Task: estimate the PW91 result for Nb2Ta3Ru3 (R-3m) (at 6 GPa).
Answer: volume 16.5 Å³/atom

Q: What does GFN1-xTB (tight binding) give for a sheet of MoW3S2Se6 (+3% biaxial strain in its plane)?
A: The strain energy per atom is 19.62 meV atom⁻¹ and the mean normal membrane stress (tension positive) is 3.188 N/m.

Task: estimate the SevenNet-l3i5 (machine-learned potential) result for ZrSn2SSe5 (P3m1, #156) (remark: doubtful: it includes the strain energy of another functional's geometry).
Answer: E_form -0.67 eV atom⁻¹

Task: estimate the MACE-MPA-0 (machine-learned potential) result for TiTaSi2 (Immm, #71) (+3% (010) biaxial strain).
Answer: strain energy per atom 21.77 meV atom⁻¹ and average of the two in-plane principal stresses (tension taken as positive) 6.478 GPa

Task: estimate the SevenNet-0 (machine-learned potential) result for NbMoGa10 (R-3, #148).
Answer: c44 17.55 GPa, ν_H 0.438, longitudinal wave speed c_L in a polycrystal 3.686 km/s, transverse wave speed c_T in a polycrystalline solid 1.221 km/s and Debye temperature from elastic constants 162.5 K

Task: estimate the rigid-ion Morse (force field) result for Al2O3 (R-3, #148) (uniaxial [0001] strain of +2%, laterally clamped).
Answer: strain energy per atom 3.790 meV atom⁻¹ and σ (uniaxial, tension positive) 6.935 GPa

Q: What does PET-OMat-S (machine-learned potential) give for Nb3Co3Ge2Si (P-62m, #189)?
A: The lowest ω_opt(Γ) (< 0 if imaginary) is 68.08 cm^-1.

Task: estimate the r2SCAN result for wurtzite BN (+2% (0001) biaxial strain).
Answer: lowest ω_opt(Γ) (< 0 if imaginary) 484.4 cm^-1 and mean electronic dielectric constant ε_∞ 4.496
In experiments on unstrained BN (cubic), the electronic permittivity is 4.5 (polycrystal, 298 K, hot-pressed compact of crystallites, infrared reflectivity oscillator analysis).

Q: What does PBE give for PdAu2Ag2Sb (P-4m2) (+3% shear strain between [110] and [001])?
A: The density of states within about 0.2 eV of the Fermi energy is 0.410 states/eV per atom.

Task: estimate the PBEsol result for LaPt2GeAs (Pmm2).
Answer: crystallographic density D_x 11.72 g cm⁻³, mean NN distance 2.657 Å, a 4.378 Å, b lattice parameter 4.391 Å, lattice parameter c 9.973 Å and mean radius of the first coordination shell around the arsenic site 2.524 Å

Q: What does HSE06@PBE give for SiGeC14 (Imm2) (+1.5% biaxial strain in the (001) plane)?
A: The computed minimum direct band gap is 2.707 eV.

Q: What does PBE+U give for KCoGaF6 (Imma, #74)?
A: The volume is 15.6 Å³/atom.

Q: What does LDA give for CrVS4 (P-6m2, #187) (+2.25% shear deformation between [11-20] and [0001])?
A: The density of states within about 0.2 eV of the Fermi energy is 0.506 states/eV per atom and the highest spin moment of any atom is 0.000 Bohr magnetons.

Q: What does r2SCAN give for Al4Se3S (P3m1, #156) (-3% (0001) biaxial strain)?
A: The computed minimum direct band gap is 2.758 eV.

Task: estimate the r²SCAN+rVV10 result for EuSnN2 (P3m1) (remark: doubtful: it includes the strain energy of another functional's geometry).
Answer: E_form -0.53 eV atom⁻¹

Task: estimate the PBEsol result for wurtzite AlSb.
Answer: energy relative to zinc blende 3.14 meV atom⁻¹